At the r²SCAN level, interstitial hydrogen near the HfSiO4/Si(001) heterointerface (0.1 Å into the Si from interface 2, the lower (001) face of Si against HfSiO4, bonded to 1 O at charge +1, bonded to 1 Si at charge -1, Fermi level at the VBM of Si, against H2 molecules) (remark: one site in one model; its rebonding leaves an atom further out short of a bond; not checked against measurements) shows an E_form(q = 0) of 1.31 eV and an E_form(q = -1) of 1.62 eV. At the r2SCAN+rVV10 level, the Sc_{In} defect in cubic ordered In0.75Al0.25As in No. 215 (atomically ordered alloy) shows a net atomic charge of Sc from Bader analysis, defect charge state 0 of 1.69 e. According to HSE06 ΔSCF on r2SCAN+rVV10 geometries, an N atom (bonded to 2 H and C, and to Si of the surface) of intact adsorbed EtNH2 on clean Si(100)-p(2×2) surface with asymmetric dimers (surface concentration Γ = 0.85 nm⁻²) (remark: not checked against measurements) has a core-level N 1s binding-energy shift (relative to N bonded to 2 H and C in gaseous EtNH2) of 1.59 eV. At the optB88-vdW//rev-vdW-DF2 level, SiH2Cl2* → SiH2Cl* + Cl* on CoSi(100) (Co/Si-terminated) with 2.6 nm⁻² of preadsorbed acetylacetonate (1.56 nm² cell, acac: acetylacetonate) (remark: the same calculation in rev-vdW-DF2 missed its lab check on clean surfaces' barriers; the barrier may be too low, as DFT didn't follow the whole path; it binds differently on the clean surface; the clean surface's cell may differ in width) shows a transition-state destabilization relative to the clean surface, both energies referenced to the gas (positive = less stable) of 1.65 eV.